## Sn4Te3Se (space group Pm-3m)
mBEEF results
remark: doubtful: the cell and its end members may not have kept one structure
SnTe–SnSe mixing energy (Fm-3m endmembers as reference): 21.80 meV atom⁻¹